Computed values

When the point defect Ag_Cd in CdMgS2 (P3m1) (on 1 of 9 sublattice sites) is calculated with PBEsol (remark: doubtful: the moment doesn't fit the electron count, so bands are partly filled on this k-mesh), the total spin magnetic moment of the cell is 0.777 μ_B and the largest single-site spin moment (m_max) is 0.144 μ_B.